DFT results

Si-terminated IrSi(011) slab with one Br atom substituted for Si in its uppermost atomic plane, lattice parameters b < a < c, Br moves off the lattice site on relaxation / BEEF-vdW on rescaled rev-vdW-DF2 geometries (remark: the same calculation in rev-vdW-DF2 missed its lab check on pure metals; reference state: a whole plane shifted sideways, so it may depend on the slab's size) / E_segr from a like site at 4.5 Å depth to this site (negative if exothermic) -3.24 eV
an isolated pair of neutral Ca atoms, lowest electronic state found, classical scattering by the repulsive part of the potential, by centre-of-mass energy / scalar-relativistic Hartree-Fock (remark: not checked against measurements) / diffusion cross section at 100 eV 3.87 Å² / diffusion cross section at 300 eV 2.06 Å² / diffusion cross section at 1000 eV 0.969 Å² / diffusion cross section at 3000 eV 0.428 Å²
clean Si(001)-(2×1), reaction Ge (adatom) + Si (top layer) → Ge (top layer) + Si (adatom) (an adatom's exchange into the top layer), 2.36 nm² surface cell / rev-vdW-DF2//r2SCAN+rVV10 (remark: not checked against measurements; a bare dimer is flat rather than buckled in some state) / energy change of the reaction 0.54 eV / reaction energy into the product at the optimal site identified 0.32 eV
gas-phase oxidative addition of NH3 to CuI to form CuH(NH2)I / transition-state theory with Eckart tunneling on PW6B95-D3(BJ)//ωB97X-D3(BJ) (remark: the same calculation in ωB97M-V missed its lab check on rates; needs a change of spin, so may be far slower; may be far slower at low pressure; the pair may be trapped as a complex; a path in another spin may be far faster) / common logarithm of the limiting high-pressure second-order rate constant in cm³/(molecule·s) at 100 °C via the triplet pathway -49.5 / common logarithm of the limiting high-pressure second-order rate constant in cm³/(molecule·s) at 200 °C via the triplet pathway -41.7 / common logarithm of the limiting high-pressure second-order rate constant in cm³/(molecule·s) at 300 °C via the triplet pathway -36.4 / common logarithm of the limiting high-pressure second-order rate constant in cm³/(molecule·s) at 400 °C via the triplet pathway -32.7
lone Ga atom on free-standing graphene with a N–O alternately co-doped double vacancy (4 rim atoms substituted) / HSE06+rVV10 on r2SCAN+rVV10 geometries (remark: the same calculation in r2SCAN+rVV10 missed its lab check) / binding energy at the most stable site, relative to the free atom (positive = bound) 2.65 eV / transition-state energy for penetration relative to the free atom -0.97 eV / energy at the global minimum site vs. adatom on the pristine sheet -1.65 eV / ETS for penetration vs. adatom on the pristine sheet 0.03 eV
hydroxylated monoclinic HfO2(-111), with 2.3 terminal OH and 2.3 bridging OH per nm², Hf atom (in C6H18HfN3; bonded to 3 N, and to 2 O of the surface) of reacted Hf(NMe2)4 (split into C6H18HfN3 (on Hf and O) and C2H7N (with H from the slab, with no bond to the surface)), coverage 0.76 per nm² / PBEsol ΔSCF on r2SCAN+rVV10 geometries (remark: its lab check passed, but had no case like this; its calibration, in a metal, may not carry over; other products may be lower; less sure for a transition metal in a compound) / EB(Hf 4f7/2) (adsorbate-free surface E_vac = 0, calibrated to one experimental line) 20.28 eV
gas-phase reaction RhF2(NH2)⁻ → RhF2⁻ + NH2 / ωB97M-V//ωB97X-D3(BJ) (remark: not checked against measurements) / dissociation energy at 0 K 2.00 eV
clean W(110) surface, reaction APTES → C9H22NO3Si* + H* (by C-H scission; APTES = (3-aminopropyl)triethoxysilane), 1.13 nm² supercell, gas pressure 10 Pa / transition-state theory on r2SCAN+rVV10 (remark: this method missed its lab check on sticking probabilities; with estimated vibrations) / log10 of the net turnover frequency in s⁻¹ at 150 °C, neglecting competing reactions 4.2 / log10 of the net turnover frequency in s⁻¹ at 250 °C, neglecting competing reactions 4.2 / log10 of the net turnover frequency in s⁻¹ at 350 °C, neglecting competing reactions 4.2 / log10 of the net turnover frequency in s⁻¹ at 450 °C, neglecting competing reactions 4.1